Calculated properties

According to r2SCAN+rVV10, the reaction Si-O + H2 → Si-H + H-O of one molecule with one Si-O bond in MgSiO3 with an amorphous structure (attack at Si 4-fold coordinated by O, leaving O linked to 1 Si and 2 Mg at 91° and 170° to the reacting bond, one 1.62 Å bond chosen for low product energy) (remark: not checked against measurements; a learned potential made the glass; other bonds change too; the search is unsure in glasses with a metal) has a reactant complex energy with respect to the isolated molecule and the empty glass of 0.58 eV.